{"compound": "orthorhombic germanium(II) fluoride", "space_group": "P2_12_12_1, orthorhombic", "system": "under biaxial strain of -1.5% in the (100) plane", "method": "rev-vdW-DF2", "remark": "doubtful", "electron band mass [m_0]": 0.90}
{"compound": "willemite-II trisilicon tetranitride", "system": "under uniaxial strain of +0.8% in the [001] direction", "method": "PBE", "remark": "doubtful: the k-points may have missed a band edge, or a crossing of bands", "electron band mass [m_0]": 0.71, "lab value": "Si3N4 (amorphous): electron mass 0.5 m_e (film, approximate value)"}
{"compound": "orthorhombic Ba3Ti2O7", "space_group": "Fmm2, orthorhombic", "system": "under biaxial strain of -1% in the (001) plane", "method": "PBEsol", "electron band mass [m_0]": 0.82}
{"compound": "tetragonal Sr2HfSnO6", "space_group": "P4/mmm, tetragonal", "system": "at a pressure of 5 GPa", "method": "BLYP", "electron band mass [m_0]": 0.32}